Simulation summary

[r²SCAN] indium zinc oxide (amorphous, 1 In per 2 Zn), O atom (bonded to 2 In and 2 Zn; 2.83 Å from the defect) (the lower in coupling of 2 such) at an O vacancy holding one H (charge -1; as H on metal; the missing O was bonded to 1 In and 3 Zn; nearest metals Zn at 1.9 Å, Zn at 2.1 Å, In at 2.3 Å, Zn at 2.4 Å and Zn at 2.8 Å) (remark: such values missed their lab check; a learned potential made the glass; it may ionize in a larger cell; metals trap two of the electrons, and in HSE06 such forms are almost never as stable as charge +1): quadrupole coupling C_Q of ¹⁷O = -1.60 MHz, field-gradient asymmetry η = 0.86